Computed values

## TiNbCP (P4/mmm)
GGA-PBE results
N(E) within ~0.2 eV of EF: 0.510 states/eV per atom
average Fermi velocity: 5.838 10⁵ m/s
G_Hill: 124.3 GPa
E_VRH: 308.1 GPa
second-order elastic constant C11: 373.1 GPa
second-order elastic constant C13: 68.82 GPa

## ordered Sc0.5Ga0.5N (P3m1)
GW (G₀W₀@PBE) results
theoretical minimum vertical band gap: 3.013 eV

## rocksalt yttrium antimonide
LDA results
theoretical band-gap energy: 0.00 eV

## beta-sodium azide
r²SCAN results
volume per atom: 14.2 Å^3/atom